| Compound | System | Functional | Remark | Result |
|---|---|---|---|---|
| 4H-SiC(11$\bar{2}$0) with hydrogen surface termination | neutral S atom on C's site, A$_{cell}$ = 1.07 nm² | r²SCAN+rVV10 | the dopant has lost some of that site's bonds | mean length of the S atom's bonds to the host (in the top atomic layer) 2.19 Å; mean length of the S atom's bonds to the host (in the top atomic layer, without that site's H) 2.15 Å |
| clean GaAs(001) with the c(4×4)β reconstruction | neutral S atom on As's site, in-plane supercell area 1.28 nm² | r²SCAN+rVV10 | includes a rearrangement of the surface | mean length of the S atom's bonds to the host (in the second atomic layer (a fourfold site next to two anions)) 2.38 Å; mean length of the S atom's bonds to the host (in the second atomic layer (a threefold site next to one anion)) 2.28 Å |